Calculated properties

When the reaction As-Se + HF → As-F + H-Se of one molecule with one As-Se bond in amorphous As2Se3 (at one 2.49 Å bond picked for a low transition state, with the attacked As bonded to 3 Se, and the leaving Se to 2 As at an angle of 90° to the bond, in the product) is calculated with r²SCAN+rVV10 (remark: a learned potential made the glass), the Bader charge on the attacked As atom is 1.03 e, the atoms-in-molecules (AIM) net charge of the leaving selenium is -0.04 e, the net atomic charge of the molecule's F from Bader analysis is -0.72 e and the Bader charge of the transferred hydrogen is -0.06 e.